Computed values

| Compound | Symmetry | Theory | Calculated band gap [eV] |
|---|---|---|---|
| intermetallic La3Rh2Cu2Zn4 | Immm, No. 71 | r2SCAN | 0.00 |
| Mg10Os4SiH24 | I4/m, No. 87 | r2SCAN | 2.63 |
| rubidium potassium copper phosphide (RbKCuP) | Pnma, No. 62 | HSE06 | 1.86 |
| lithium gallium oxide (LiGa3O5) | C2/m, No. 12 | HSE06 | 4.51 |